Simulation summary

We ran ωB97X-D3(BJ) on gaseous IrH(SiH3)(acac)(CO)2 (acac: acetylacetonate) and found that its μ_tot is 3.62 D.
When the reaction SiCl2* → SiCl* + Cl* on Si-terminated CoSi2(111) precovered with 16.1 Si per nm² (1.12 nm² cell) is calculated with rev-vdW-DF2 (remark: this method missed its lab check on clean surfaces' barriers), the activation energy (E_a) relative to the adsorbed reactant state is 0.53 eV, the E_TS − E(separately adsorbed products) is 0.73 eV, the transition-state energy relative to the gas-phase reactant is -1.17 eV and the ΔΔE_TS (covered − clean, each vs. gas phase) is 0.37 eV.
When the transition state for diffusion of N into the Mo(111) surface (1.9 N atoms/nm², between its most stable site on the surface and that up to 2.15 Å deep) is calculated with rev-vdW-DF2, the perpendicular height of nitrogen measured from the outermost atoms of the clean surface is -1.86 angstrom, the shortest d(N–Mo) is 1.94 angstrom and the N Bader charge is -1.31 e.
We ran r2SCAN ΔSCF on r2SCAN+rVV10 geometries on an O atom (bonded to C, and to Si of the surface) of intact adsorbed CO2 on unpassivated silicon (100) in the p(2×2) tilted-dimer structure (adsorbate coverage of 0.85 per nm²) (remark: not checked against measurements) and found that its E_B(O 1s) − E_B(O 1s, O bonded to C in CO₂ gas) is -4.93 eV, its initial-state term of ΔE_B(O 1s) relative to O attached to C in CO₂ gas is -1.06 eV and its final-state term of ΔBE(O 1s) vs. gas-phase CO₂ (reference O bonded to C) is -3.87 eV.
When the reaction MoCl5 → MoCl4* + Cl* at a full inhibitor layer of butylphosphonic acid (bound by BuPO3H2 + OH* → PC4H10O3* + H2O; 4.5 per nm²) on hydroxylated m-ZrO₂(1̄11) slab carrying 4.5 bridging OH per nm² (at a gas pressure of 10 Pa, in a 1.33 nm² simulation cell) is calculated with transition-state theory on r2SCAN+rVV10 (remark: not checked against measurements; from a constrained structure, not a true saddle; the reference layer relaxed to a lower form; with estimated vibrations), the log₁₀ of the Arrhenius prefactor for the surface reaction starting from the adsorbed state, in s⁻¹, at 400 °C is 12.4.
We ran DFT (r2SCAN) on the complex formed by the N interstitial and the H interstitial in monoclinic HfO₂ (P2₁/c) (net spin moment: 0 μB for charge +2, 1 μB for charge +1, metastable defect configuration for charge +1) (remark: one charge is never the lowest (negative U); this method missed its lab check) and found that its transition level ε(2+/1+) measured from the VBM is 1.41 eV and its transition level ε(2+/1+) measured down from the CBM is 3.17 eV.
When an In atom (neighbours O at 2.09, 2.11, 2.17, 2.18, 2.21 and 2.47 Å; nearest metal Zn at 2.77 Å) in low-density amorphous structure of InGaZnO₄ at 5.53 grams per cubic centimetre (pristine, quenched model 2) is calculated with LAK ΔSCF on r2SCAN geometries (remark: not checked against measurements; a learned potential made the glass), the In 3d chemical shift in binding energy, referenced to the average of all In sites in the defect-free film is 0.18 eV.
We ran r2SCAN+rVV10 on HBr adsorbed on α-quartz SiO2(0001) with 9.7 geminal silanols per nm² (coverage 0.70 per nm², intact) and found that its surface deformation energy is 0.03 eV, its ΔE_def of the adsorbate is 0.00 eV, its interaction energy between the distorted adsorbate and distorted surface is -0.31 eV, its nonlocal vdW term of the adsorption energy is -0.12 eV, its change in vibrational zero-point energy (ZPE) due to adsorption is 0.04 eV and its top harmonic vibrational wavenumber of the adsorbate is 2496 cm^-1.
When the reaction O-H* + AlMe2(OiPr) → O-AlMe(OiPr)* + CH4 (AlMe2(OiPr) = isopropoxodimethylaluminium) at a full inhibitor layer of aniline (bound by aniline + OH* → C6H6N* + H2O; 4.5 per nm²), less one molecule per cell, on amorphous Al2O3 with 7.2 OH per nm² (1.11 nm² cell) is calculated with ωB97M-V//r2SCAN+rVV10 (remark: not checked against measurements; an unconfirmed saddle; one patch of a glass that a learned potential made; other bonds change too; the slab has a lower form), the E_TS relative to the separated reactants is -0.56 eV, the E_a from the adsorbed state is 0.62 eV and the change in transition-state energy on inhibition, inhibited minus uninhibited, most favourable site on each surface is 1.17 eV.
When C on the Si site in Hf₂Si (I4/mcm) is calculated with DFT (r2SCAN), the Ω_rel (supercell size: 192 sites) is -10.6 Å³, the nearest defect atom–Si distance is 2.23 angstrom and the distance of the C defect atom from the centre of its site is 0.35 angstrom.
We ran DFT (PBEsol) on polar orthorhombic ZrO₂ (S.G. 29, Pca21), 1.56% O site vacancies, uncompensated (+2% biaxially strained single-domain (111) film, Zr₃₂O₆₃ cell, axes 1 and 3 along the long axis and the fluorite-referenced polarization, respectively) (remark: not checked against measurements) and found that its elastic stiffness coefficient c11 (Voigt notation) is 302 GPa, its elastic stiffness coefficient c22 (Voigt notation) is 351 GPa, its elastic stiffness coefficient c33 (Voigt notation) is 341 GPa, its elastic stiffness coefficient c23 (Voigt notation) is 109 GPa, its elastic stiffness coefficient c13 (Voigt notation) is 85 GPa and its elastic stiffness coefficient c12 (Voigt notation) is 110 GPa.
When the gas-phase reaction Sn(acnac)2 → Sn(acnac) + acnac (acnac: 4-methylamino-3-penten-2-onato) is calculated with a collision-limit estimate on r2SCAN-D4//PBE0-D3(BJ) (remark: not checked against measurements), the log10 of an upper bound on the high-pressure rate constant in s⁻¹ at 200 °C is -12.3, the log10 of an upper bound on the high-pressure rate constant in s⁻¹ at 300 °C is -6.4 and the log10 of an upper bound on the high-pressure rate constant in s⁻¹ at 400 °C is -2.3.
We ran r2SCAN-D4//ωB97X-D3(BJ) on the gas-phase dissociative ionization e⁻ + SbEtCl2 → SbEtCl⁺ + Cl + 2 e⁻ (remark: not checked against measurements) and found that its thermochemical threshold at 0 K is 11.30 eV.
We ran hybrid DFT (HSE06) on isolated Au adatom on an unsupported InSe monolayer and found that its favored charge state with the Fermi energy at the gap centre is 1 e, its highest accessible stable charge state q is 1 e and its most negative thermodynamically stable charge is -1 e.
We ran ωB97M-V//ωB97X-D3(BJ) on the gas-phase dissociation GeH3(tBu)⁺ → GeH3⁺ + tBu (remark: not checked against measurements) and found that its energy of dissociation at 0 K is 2.16 eV.
We ran CCSD(T)//ωB97X-D3(BJ) on the loss of Cl⁻ from GeCl₂Br on gas-phase electron attachment to leave neutral GeClBr (remark: not checked against measurements) and found that its thermochemical threshold at 0 K is -1.59 eV.
We ran r2SCAN with HSE06 band edges on the Mo interstitial in ScAl₇N₈ (Cm) (ordered phase of the alloy) (remark: a lower state may be missing; less sure for a partly filled d or f shell; the host's gap may be too narrow) and found that its transition level ε(1+/0) measured from the VBM is 4.06 eV and its transition level ε(1+/0) measured down from the CBM is 1.28 eV.
We ran unimolecular rate theory on ωB97M-V//PBE0-D3(BJ) on gaseous Zn(C2H5)(dmap) (10 Pa in 100 Pa of N2, dmap: 1-dimethylamino-2-propoxide) (remark: this method missed its lab check on main-group rates) and found that its log10(total rate constant/s⁻¹) for single-step unimolecular thermal decomposition at 100 °C is -7.1, its log10(total rate constant/s⁻¹) for single-step unimolecular thermal decomposition at 200 °C is -2.8, its log10(total rate constant/s⁻¹) for single-step unimolecular thermal decomposition at 300 °C is 0.1, its log10(total rate constant/s⁻¹) for single-step unimolecular thermal decomposition at 400 °C is 2.1 and its T(k_tot = 0.01 s⁻¹) for one-step unimolecular decomposition is 225 °C.
When Co on W's site in 2H-WSe2 (P63/mmc) is calculated with r2SCAN+rVV10 with HSE06 band edges (remark: this method missed its lab check on levels), the zero-phonon energy for hole capture at a centre of charge -1 is 0.79 eV, the reorganisation energy λ for hole capture by a centre of charge -1 is 0.07 eV and the luminescence band width at 300 K for capture of a hole by the defect with charge -1 is 0.14 eV.
When 4-atom Ir cluster on the W(110) surface (energetically best mounded or standing shape) is calculated with r2SCAN+rVV10, the minimum Ir–Ir distance within the cluster is 2.50 angstrom, the nearest-neighbor distance to a surface W atom is 2.43 angstrom, the net atomic charge summed over the cluster, Bader method is -2.30 e, the sum of the Hirshfeld spin moments of the cluster atoms is 0.0 Bohr magnetons and the binding energy of the cluster to the surface, relative to the free cluster in the same frozen geometry (positive if bound) is 17.21 eV.
We ran r2SCAN+rVV10 on P21/c Hf₀.₅Zr₀.₅O₂ with 18.8% of the cations replaced by Si (zero stress, one Hf₁₃Zr₁₃Si₆O₆₄ special quasirandom structure (SQS)) (remark: the monoclinic phase is strongly distorted) and found that its average Bader charge per Si atom is 3.31 e, its average Bader charge per Hf atom is 2.72 e, its average Bader charge per Zr atom is 2.69 e and its average Bader charge per O atom is -1.41 e.
When the reaction N-MoCl4* + NH3 → N-MoCl3(NH2)* + HCl (co-reactant's ligand exchange; following N-H* + MoCl5 → N-MoCl4* + HCl; the grafted Mo is bonded to one N of the surface; one surface proton has also moved) on β-Si3N4(0001) with 6.0 NH2 and 6.0 NH per nm² (1.50 nm² cell) is calculated with ωB97M-V//r2SCAN+rVV10 (remark: not checked against measurements; other bonds change too), the reaction energy with both reactants and products at infinite separation is 0.68 eV, the reaction energy ΔE, separated reactants → adsorbed products (before desorption) is 0.12 eV and the product desorption energy is 0.55 eV.
When Sc-site S at the coincidence interface of Al₃Sc(111) on O-terminated α-quartz SiO₂(0001) (substituting for Sc 0.9 Å from the interface plane, one solute atom per 0.87 nm², matched at 3:4 surface cells, rotated by 30°, SiO₂ strained by 1.7% and 1.7%) is calculated with DFT (r2SCAN) (remark: not checked against measurements; an idealized interface, with no sites tried inside the SiO2; the partner has distorted; a lower structure may exist; the solute relaxes over 1 Å off that site), the segregation energy from substitutional solution in the Al₃Sc bulk (negative when the solute is bound) is -1.96 eV.
We ran PBE0-D3(BJ) on the gas-phase reaction Al(CH3CH(CH3)O)(C2H5)2 → Al(C2H5)2(CH3) + CH3CHO (remark: the same calculation in ωB97M-V missed its lab check on main-group barriers; the saddle lies below the separated products) and found that its transition-state enthalpy relative to reactants at 298 K, one step is 150.6 kJ/mol and its ΔS‡ at 298 K and 1 bar for one step is -13 J/(mol K).